- triclinic Au2Cu13 (P-1, No. 2): DFT (PBEsol) formation energy per atom 0.00 eV/atom
- tetragonal Zr2CrZn (P4/mmm, No. 123): BEEF-vdW (remark: doubtful: it includes the strain energy of another functional's geometry) formation energy per atom -0.05 eV/atom
- tetragonal U2Ru2Sn (P4/mbm, No. 127): MACE-MPA-0 (machine-learned potential) formation energy per atom -0.29 eV/atom
- tetragonal NbWMo3 (I4mm, No. 107): PET-MAD-S 1.6 (machine-learned potential) formation energy per atom -0.03 eV/atom
- tetragonal Mn2FeNi (I-4m2, No. 119): SevenNet-l3i5 (machine-learned potential) (remark: doubtful: it relaxed to a cell whose proportions differ from the given one's by over 8%) formation energy per atom -0.04 eV/atom
- Hf2RuSi2 (P4/mbm): TM (remark: doubtful: it includes the strain energy of another functional's geometry) formation energy per atom -1.00 eV/atom
- L21 DyAg2In: r2SCAN meta-GGA formation energy per atom -0.29 eV/atom
- monoclinic Sb2Ga2STe3Se2 (Cm, No. 8): rev-vdW-DF2 formation energy per atom -0.24 eV/atom
- tetragonal calcium titanium trioxide (I4/mcm, No. 140): DFT (PBEsol) formation energy per atom -3.27 eV/atom [expt.: CaTiO3 (Pnma): formation enthalpy -1660.6 kJ/mol, or -3.4422 eV/atom (298 K)]
- orthorhombic Cd3ZnSTe3 (Amm2, No. 38): DFT (PBEsol) formation energy per atom -0.38 eV/atom
- monoclinic MgGaAs (C2, No. 5): rVV10 formation energy per atom -0.32 eV/atom
- orthorhombic Sc3GaAlN5 (Imm2, No. 44): r2SCAN meta-GGA formation energy per atom -1.53 eV/atom